Calculated properties

zinc-blende indium monophosphide [F-43m], nearest-neighbor Be_{In}–N_{P} pair, Cs-symmetric defect, net charge +2 | HSE06 at r2SCAN's lattice | bond length r(Be–N) at the defect centre (64-site cell, one-point Brillouin-zone sampling) 1.543 Å